Computed values

crystal & system & theory & Au–N(amine) distance [Å] \\
\hline
[Au(C$_2$H$_8$N$_2$)$_2$]³⁺ complex in water & square planar, singlet, ligand bound by 4 amine N; ligand, in any protonation state: ethylenediamine & B3LYP-D4/C-PCM with no outer waters & 2.062 \\